Dy₃InS₆ (Pnnm, No. 58), (010) surface, top layer a half-occupied layer of In, then S, from the bulk band edges | r²SCAN (remark: 4f levels left out) | E_vac − E_CBM 5.05 eV
BaSrFe₄O₈ (P-31m, No. 162), (10-10) surface, top layer Fe₂O₃, then Fe₂O₃, from the bulk band edges | r2SCAN+U | E_vac − E_CBM 3.72 eV